Computed values

Calculations on ordered ZnS₀.₅Se₀.₂₅Te₀.₂₅ (space group Cm) (using the Sn₄S₂SeTe cell parameters) with PET-OMAD-S (machine-learned potential) yield a lowest optical phonon at the zone centre (negative if imaginary) of 34.69 cm⁻¹.
With PET-OMat-S (machine-learned potential), we obtain for SnSi₄Ge₂C (space group Cm) (-4.5% biaxial strain parallel to (001), zero out-of-plane strain) a lowest optical phonon at the zone centre (negative if imaginary) of 37.18 cm⁻¹.